Computed values

Crystal; Space group; System; Theory; Remark; Result
diamond cubic Si; -; C substitutional adjacent to a Zn substitutional, charge -1, spin 1/2, about Cs symmetry, nucleus: Zn with 1 C at 2.12 Å and 3 Si at 2.42 to 2.53 Å, part of the defect, 2.51 Å from the atom with the most spin; DD-PBE0 on HSE06 geometries; the isotropic part lacks core polarization; "isotropic part of the zinc-67 hyperfine coupling -12.5 MHz; axial hyperfine parameter b(⁶⁷Zn) (where A∥ = a + 2b) 8.08 MHz"
glassy SiO2 of low density; -; one N2 molecule, guest in the most stable position of one cell, its centre 3.28 Å from the nearest atom of the empty glass, nearest guest–host pair N–O at 3.17 Å; rev-vdW-DF2 on r²SCAN+rVV10 geometries; "not checked against measurements; the glass is a bond-switching model"; E(host + dissolved gas) − E(host) − E(free gas) -0.22 eV
gas-phase reaction Zr(NMe2)3(OEt) → Zr(NMe2)2(OEt) + NMe2; -; -; a collision-limit estimate on r²SCAN-D4//PBE0-D3(BJ); not checked against measurements; "maximum possible log10 k∞ at 200 °C, k∞ in s⁻¹ -18.1; maximum possible log10 k∞ at 300 °C, k∞ in s⁻¹ -11.6; maximum possible log10 k∞ at 400 °C, k∞ in s⁻¹ -7.0"
the reaction Ni(tmeda)Cl2* → Ni(CH3N(CH2)CH2CH2N(CH3)CH3)Cl2* + H* on Ni/Si-terminated NiSi(111) precovered with 2.6 Si per nm²; -; 1.54 nm² cell, tmeda: tetramethylethylenediamine; rev-vdW-DF2; "this method missed its lab check on clean surfaces' barriers; it binds differently on the clean surface"; coverage-induced shift of the transition-state energy from its clean-surface value, both relative to the gas phase 0.64 eV
hydroxylated α-Al2O3(0001), with 15.3 bridging OH per nm²; -; "surface O atom (bonded to Al, and to W of the adsorbate; 0.5 Å above the adsorbate-free surface's top heavy atom) beside the adsorbed product of the step O-H* + WF6 → O-WF5* + HF, coverage 0.73 per nm²"; HSE06 ΔSCF on r²SCAN+rVV10 geometries; "its lab check passed, but had no case like this; the product may have lower forms"; "O 1s BE (vs. E_vac of the adsorbate-free surface, one-point calibration to experiment) 535.77 eV; EB(O 1s) − EB(substrate O 1s) 1.62 eV"
amorphous InGaZnO4 (cooled at 3 K/ps); -; "In atom (neighbours O at 2.05, 2.07, 2.08, 2.20 and 2.29 Å; nearest metal Zn at 3.15 Å; 2.67 Å from the defect) at interstitial H (charge +1; as a hydroxyl; nearest metals In at 2.5 Å, In at 2.7 Å, In at 2.7 Å, Zn at 2.7 Å and Ga at 2.7 Å)"; DFT-r2SCAN; "not checked against measurements; a learned potential made the glass; without the cell's charged background, about 0.2 eV higher per unit of positive charge; with the core hole its sign may differ"; "In 1s XPS binding energy shift (initial-state approximation) referenced to the mean of all In sites in the defect-free film 0.46 eV; defect-induced initial-state shift in the In 1s binding energy of the same atom 0.52 eV"
monoclinic HfO2; P2_1/c, #14; O vacancy adjacent to an interstitial H atom, minimum-energy configuration at every charge state; DFT-HSE06; not checked against measurements; "lowest diagonal component of the elastic dipole tensor in its principal axes, for charge state -1 and a Fermi level at the valence band edge (positive if it swells the crystal) -6.0 eV; middle eigenvalue of the elastic dipole tensor, charge state -1, EF at the valence band maximum (positive for lattice expansion) -1.8 eV; elastic dipole tensor, max. principal value (q = -1, EF at VBM, > 0 for expansion) 7.1 eV"
amorphous 1:2:1 indium-gallium-zinc oxide; -; "O atom (neighbours Ga at 1.92 Å (which has 4 O), Zn at 1.99 Å (4 O), Ga at 2.06 Å (3 O), In at 2.39 Å (6 O); 3.6 Å from the defect) at an O vacancy (charge 0; the missing O was bonded to 3 Ga; nearest metals Ga at 1.6 Å, Ga at 1.8 Å, Ga at 2.4 Å, Zn at 2.7 Å and Ga at 3.5 Å)"; r²SCAN with a full core hole; "such values missed their lab check; a learned potential made the glass"; "O K-edge onset energy relative to that of the same atom in the defect-free cell 0.25 eV; E_centroid(with defect) − E_centroid(without defect) for the same atom's O K-edge absorption -0.22 eV"
HfF4(100); -; reaction Hf(OCH3)4* → Hf vacancy + Hf(OCH3)4(g) at a top Hf atom (originally bonded to 6 F), 1.52 nm² cell; r²SCAN+rVV10; "not checked against measurements; a state may be metastable"; energy cost of releasing the etch product from the surface into the gas phase 4.32 eV
amorphous Ga-Zn mixed oxide with a molar Ga-to-Zn ratio of 5:1; -; metal atom (of those within 4 Å) whose 1s level changes most at interstitial H (charge +1); DFT-r2SCAN; "such values missed their lab check; a learned potential made the glass; some sites include a lasting rearrangement of the glass"; "⁶⁷Zn QCC magnitude (C_Q), avg. of 4 sites where the metal is Zn 30.4 MHz; smallest absolute ⁶⁷Zn quadrupole coupling constant C_Q among 4 sites occupied by Zn 13.7 MHz; ⁶⁷Zn NMR quadrupolar coupling magnitude abs(C_Q), highest of 4 Zn sites 45.7 MHz; 1σ dispersion in the magnitude of C_Q (e²qQ/h) for ⁶⁷Zn over 4 zinc sites 16.5 MHz; average absolute value of e²qQ/h (C_Q) for ⁷¹Ga at 4 such sites occupied by gallium 16.0 MHz; minimum magnitude of C_Q(⁷¹Ga) over 4 such Ga sites 10.0 MHz"
CH2OH adsorbed on the Mo(110) surface at an ethylbenzene precoverage of 1.7 nm⁻²; -; 1.75 nm² cell, PhEt: ethylbenzene; RPBE//rev-vdW-DF2; "the same calculation in rev-vdW-DF2 missed its lab check on clean surfaces; the search may have missed a lower arrangement of the layer; the clean surface's cell may differ in width"; ΔE_ads relative to the clean surface (positive = weaker adsorption) 0.32 eV
O-deficient Si-doped monoclinic ZrO2 (P21/c), 6.25% of cations replaced by Si and 1.56% of O sites vacant without charge compensation; -; σ = 0, single SQS configuration, Zr30Si2O63; r²SCAN+rVV10; not checked against measurements; "orientationally averaged static dielectric constant, clamped cell 19.2; tr(ε∞)/3 4.87; minimum principal value of the static relative permittivity tensor at fixed strain 16.4; intermediate principal component of the static permittivity tensor (clamped) 19.6; largest eigenvalue of the static dielectric tensor at fixed strain 21.7"